Simulation summary

SCAN run on FeRhSi2 (space group #123), at the lattice parameters of FeCoSi2 finished: net magnetization = 0.3 Bohr magnetons per atom
PBEsol+U run on CuCrO2 (space group #63) finished: net magnetization = 0.0 Bohr magnetons per atom